Simulation summary

- bare (110) face of molybdenum, reaction Hf(NMe2)4 → C8H23HfN4* + H* (by C-H scission; Hf(NMe2)4 = tetrakis(dimethylamido)hafnium) at a full inhibitor layer of acetylacetone (enol) (bound by Hacac → C5H7O2* + ½ H2; 3.3 per nm²), less one molecule per cell,, 1.54 nm² supercell, gas pressure 10 Pa: transition-state theory on rev-vdW-DF2//r2SCAN+rVV10 (remark: not checked against measurements; from a constrained structure, not a true saddle; with estimated vibrations) Arrhenius activation energy of the reaction from the adsorbed state (250 °C) 0.66 eV, log10 of the rate constant of the reaction from the adsorbed state in s⁻¹ (250 °C) 2.7, log10 of the reverse rate constant in s⁻¹ (250 °C) 5.7, log10 of the reaction probability per collision (250 °C) -11.1